low-cristobalite SiO2(101) carrying 4.9 single (Q³) SiOH groups per 100 Å², reaction O-GaCl2* + H2O → O-GaCl(OH)* + HCl (co-reactant's ligand exchange; following O-H* + GaCl3 → O-GaCl2* + HCl; the grafted Ga is bonded to one O and one OH of the surface), 1.63 nm² surface cell by r²SCAN+rVV10 (remark: this method missed its lab check on barriers; a higher saddle may lie on the way) → activation energy from the adsorbed state 1.34 eV, energy of the transition state with respect to the infinitely separated reactants 0.37 eV, reverse barrier from the adsorbed products 0.14 eV, overall activation energy (maximum energy increase from any state to any later state, including desorption) 1.44 eV
Si(111)(2×2) surface reconstructed with adatoms and rest atoms, no adsorbates, etch step CCl4(g) → CCl3 (on 1 Si) + Cl (on 1 Si) (CCl4 breaking its C-Cl bond), surface unit cell of 1.54 nm² by RPBE//r²SCAN+rVV10 (remark: not checked against measurements) → activation energy from the adsorbed state 0.07 eV, ETS relative to the separated reactants 0.28 eV, reverse reaction barrier 3.08 eV, Ea,overall (largest rise from any state to a later one) 0.28 eV
Ge(100)-(2×1), with one OH and one H on each dimer, and every OH on the same side of the row, etch step (*Ge)2(*GeH)Ge(OH) + H2O(g) → (*Ge)(*GeH)Ge(OH)2 + *GeH (H2O breaking the Ge-Ge back bond), at the Ge that starts bonded to O at 1.80, Ge at 2.44, Ge at 2.45 and Ge at 2.52 Å, whose 2.45 Å bond breaks, 1.28 nm² cell by HSE06-D3(BJ)//r²SCAN+rVV10 with a ωB97M-V cluster correction (remark: r2SCAN+rVV10 missed its lab check on barriers) → activation energy from the adsorbed state 1.83 eV, ETS (relative to separated reactants) 1.19 eV, Ea,rev 0.91 eV